First-principles data

At the DFT-r2SCAN level, MgZnO2 (Pmc21) with H on 6.25% of the O sites (2.6×10²¹ cm⁻³) (ordered alloy, periodic array of neutral dopants, site beside 2 Mg and 2 Zn, at the undoped r2SCAN lattice, site symmetry m) (remark: not checked against measurements; another form is close in energy, and other methods may prefer it) shows an average distance from H to its nearest neighbors of 2.068 angstrom, a smallest first-neighbour distance around hydrogen of 1.923 angstrom, a longest H nearest-neighbor bond length of 2.236 angstrom, a H off-center displacement of 0.14 angstrom, a mean undoped-host bond length at the substitution site of 1.977 angstrom and a mean Δa/a0 (free cell) of 0.406 %.